Simulation summary

MgF2 [#136], rutile-type structure, shear on (010) along [001], other stresses relaxed
functional: r²SCAN
distance between the Mg-F neighbours that the load stretches most (at 0% shear strain): 1.975 Å
distance between the Mg-F neighbours that the load stretches most (at 1.4% shear strain): 1.975 Å
distance between the Mg-F neighbours that the load stretches most (at 3.5% shear strain): 1.976 Å
distance between the Mg-F neighbours that the load stretches most (at 7% shear strain): 1.980 Å
distance between the Mg-F neighbours that the load stretches most (at 10.5% shear strain): 1.986 Å
distance between the Mg-F neighbours that the load stretches most (at 14% shear strain): 1.994 Å